According to r2SCAN, harmonic, B11 TiAg (P4/nmm) has a frequency of the lowest-lying optic mode at the Brillouin-zone centre (r²SCAN, imaginary taken as negative) of 92 cm-1, a highest Γ-point phonon frequency without LO-TO splitting (r2SCAN) of 302 cm-1, a r2SCAN minimum phonon frequency ω_min over cell-doubling modes (< 0 if imaginary) of 55 cm-1, a phonon ω_min (r2SCAN, negative if imaginary, else 0) of 0 cm-1, a phonon cutoff frequency from r2SCAN of 304 cm-1 and a r2SCAN phonon frequency averaged over all modes of 166 cm-1.
According to Ziman's formula (on r2SCAN's electron-phonon coupling, with PBEsol's spin-orbit correction), Mg₆Ag₅Tl (P4/mmm, no. 123) (spin-orbit: if heavy) has a phonon-limited TCR at 300 K (r2SCAN, including any SOC correction) of 0.349 % per K.